Simulation summary

[PBEsol] MoN4Ta2W [Amm2, orthorhombic]: resistivity ρ at 300 K = 25.1 μΩ-cm
[PBEsol] AlSnZr4 [I422, tetragonal]: resistivity ρ at 300 K = 43.4 μΩ-cm